Calculated properties

Task: estimate the r²SCAN result for tin(IV) pyrophosphate (R-3).
Answer: calculated density 3.51 g/cc, formation energy ΔEcp relative to the most competing phases 6 meV per atom and atomisation energy per atom 5.22 eV per atom

Q: What does r²SCAN give for rhombohedral aluminum fluoride?
A: The calculated density is 3.25 g/cc and the atomisation energy per atom is 5.43 eV per atom.
Experimentally, AlF3 (R-3c) has a density of 3.197 g/cm³ (293 K) and a cohesive energy of 2067.5 kJ/mol (298.15 K, enthalpy of atomisation at 298 K).

Q: What does r²SCAN give for Y7B (Cmcm)?
A: The calculated density is 4.41 g/cc, the formation energy ΔEcp relative to the most competing phases is 22 meV per atom, the atomisation energy per atom is 4.47 eV per atom and the DOS(EF) is 0.79 per eV per atom.

Task: estimate the r²SCAN result for YAu3O3 (C2).
Answer: calculated density 11.59 g/cc, formation energy ΔEcp relative to the most competing phases 59 meV per atom, atomisation energy per atom 4.70 eV per atom and DOS(EF) 0.11 per eV per atom

Task: estimate the r²SCAN result for Mg7Mn5V4O16 (P-4m2).
Answer: calculated density 4.73 g/cc, formation energy ΔEcp relative to the most competing phases 80 meV per atom and atomisation energy per atom 5.31 eV per atom

Task: estimate the r²SCAN result for Rh3F4 (P-3).
Answer: calculated density 7.54 g/cc, formation energy ΔEcp relative to the most competing phases 87 meV per atom, atomisation energy per atom 4.13 eV per atom and DOS(EF) 0.38 per eV per atom

Q: What does r²SCAN give for Cu2SnO5 (C2/c)?
A: The calculated density is 6.54 g/cc, the formation energy ΔEcp relative to the most competing phases is 101 meV per atom and the atomisation energy per atom is 4.15 eV per atom.

Q: What does r²SCAN give for TaSi (Pnma)?
A: The calculated density is 11.25 g/cc, the formation energy ΔEcp relative to the most competing phases is 62 meV per atom, the atomisation energy per atom is 6.83 eV per atom and the DOS(EF) is 0.21 per eV per atom.

Task: estimate the r2SCAN+rVV10 result for YZn3GaBi4 (P21/c).
Answer: calculated density 8.61 g/cc, formation energy ΔEcp relative to the most competing phases 63 meV per atom, atomisation energy per atom 2.74 eV per atom and DOS(EF) 0.26 per eV per atom

Task: estimate the r²SCAN result for palladium monotelluride (R3m).
Answer: calculated density 8.55 g/cc, formation energy ΔEcp relative to the most competing phases 5 meV per atom, atomisation energy per atom 3.55 eV per atom and DOS(EF) 0.42 per eV per atom
Experimentally, PdTe (P63/mmc) has a cohesive energy of 626 kJ/mol, or 3.24 eV per atom (heats of formation). Experimentally, PdTe (kotulskite, nickeline type, P63/mmc) has a density of 9.18 g/cm³.

Q: What does r²SCAN give for antimony tetroxide (C2)?
A: The calculated density is 4.95 g/cc, the formation energy ΔEcp relative to the most competing phases is 162 meV per atom and the atomisation energy per atom is 4.08 eV per atom.
In experiments on SbO2 (cervantite, Pna21), the density is 6.64 g/cm³ (synthetic). In experiments on SbO2 (phase not stated), the cohesive energy is 4.1853 eV per atom (0 K).

Task: estimate the r2SCAN+rVV10 result for NaBiSn2Te4 (P4/mmm).
Answer: calculated density 6.51 g/cc, formation energy ΔEcp relative to the most competing phases 41 meV per atom, atomisation energy per atom 3.00 eV per atom and DOS(EF) 0.07 per eV per atom

Task: estimate the r2SCAN+rVV10 result for NiSn2Te3 (P21/m).
Answer: calculated density 6.78 g/cc, formation energy ΔEcp relative to the most competing phases 47 meV per atom, atomisation energy per atom 3.46 eV per atom and DOS(EF) 0.26 per eV per atom

Task: estimate the PBEsol result for In2HfTi2Mo4S14 (P312).
Answer: calculated density 4.23 g/cc, formation energy ΔEcp relative to the most competing phases 62 meV per atom and DOS(EF) 0.27 per eV per atom

Task: estimate the r²SCAN result for ThFe2SiC (Cmcm).
Answer: calculated density 8.57 g/cc, formation energy ΔEcp relative to the most competing phases -34 meV per atom, atomisation energy per atom 5.94 eV per atom and DOS(EF) 0.14 per eV per atom

Task: estimate the r2SCAN+rVV10 result for Bi2Mg8Te5 (P3m1).
Answer: calculated density 4.35 g/cc, formation energy ΔEcp relative to the most competing phases 34 meV per atom and atomisation energy per atom 2.90 eV per atom